Computed values

[HSE06 ΔSCF on r²SCAN+rVV10 geometries] Si(100)-p(2×2) (clean, buckled dimers), Si atom (bonded to H and 3 C) of intact adsorbed SiHMe3, coverage 0.85 per nm² (remark: not checked against measurements; less sure, as electrons probably drifted into a level that the hole pulls down): core-level Si 2p3/2 binding-energy shift (relative to Si bonded to H and 3 C in gaseous SiHMe3) = 0.09 eV
[ωB97M-V//ωB97X-D3(BJ)] prereaction complex for MoOCl4(g) + HOSiH2OSiH2OH(g) → MoO(OSiH2OSiH2OH)Cl3(g) + HCl(g), singlet; path: proton relay through the neighboring OH; second reactant: a molecular model of a pair of neighbouring silanols; surface modeled: silica (remark: not checked against measurements): enthalpy at 298 K relative to the separated reactants = -69.2 kJ/mol
[PBE0-D3(BJ)//ωB97X-D3(BJ)] gas-phase dissociative electron attachment e⁻ + SnMe3(O2CH) → SnMe2(O2CH)⁻ + CH3 (remark: not checked against measurements): thermochemical threshold energy at 0 K = 0.67 eV
[LAK] Hf2Ni2Sn (P4/mbm, no. 127) (remark: not checked against measurements; the lattice has imaginary phonons at 295 K in one or more functionals): product ρλ of resistivity and mean free path (constant mean free path, along a) = 42.4 ×10⁻¹⁶ Ω m², product ρλ of resistivity and mean free path (constant mean free path, along c) = 7.96 ×10⁻¹⁶ Ω m², product ρλ of resistivity and mean free path (constant mean free path, averaged over directions) = 17.4 ×10⁻¹⁶ Ω m²
[ωB97M-V/SMD//B3LYP-D4] first intermediate in the aqueous cleavage of the In-O bond of In(OH)2(H2O)-OSn(OH)3 (a cluster model of an oxide of In, Ga, Zn or Sn, such as IGZO or ITO) by HF2⁻, 3 further explicit waters, etchant at 1 mol/L, a path on which the metal first binds the new group; at this point: with the bond whole and a new group other than water on the metal: In-O Wiberg bond order (bond to the leaving group) = 0.33, intrinsic atomic orbital charge on the central In = 1.58 e, intrinsic atomic orbital charge on the leaving O = -0.88 e, In-F Wiberg bond order (new bond) = 0.42
[PBEsol on rescaled r²SCAN geometries] WSi2 (I4/mmm), free-standing 0.39 nm thick (001) film, 3 atomic layers, both faces Si-terminated and cut 1.29 Å above the next W layer (remark: this method missed its lab check on elements' work functions): work function = 4.54 eV
[r²SCAN+rVV10] vacancy-compensated Mn-doped ZrO2 in the antipolar Pbca structure, 9.38% Mn on cation sites, 4.69% V_O on O sites, stress-free, one quasi-random Zr29Mn3O61 cell: effective coordination number of Mn = 5.3, mean bond length of Mn = 2.154 Å, effective coordination number of Zr = 6.6, mean bond length of Zr = 2.140 Å, effective coordination number of O = 3.4, mean bond length of O = 2.141 Å
[RPBE//rev-vdW-DF2] atomic cobalt adsorbed as a layer on Si-terminated CoSi2(111), 1.12 nm² cell (remark: not checked against measurements; lies above a mixture of thinner and denser layers in rev-vdW-DF2): mean formation energy per adsorbate (10.8 per nm², against Co(s)) = 0.17 eV